Simulation summary

With LAK on r²SCAN geometries, we obtain for an O atom (neighbours Ga at 1.87 Å (which has 4 O), Zn at 2.09 Å (4 O), In at 2.15 Å (5 O), In at 2.27 Å (6 O); 2.25 Å from the defect) at an O vacancy (charge +2; the missing O was bonded to 2 In, 1 Ga and 1 Zn; nearest metals In at 2.0 Å, Zn at 2.1 Å, Ga at 2.3 Å, In at 2.8 Å and In at 2.8 Å) in amorphous InGaZnO4 (cooled at 3 K/ps) (remark: such values missed their lab check; a learned potential made the glass; includes a lasting rearrangement of the glass) a ¹⁷O C_Q of 2.92 MHz and a η_Q of 0.64.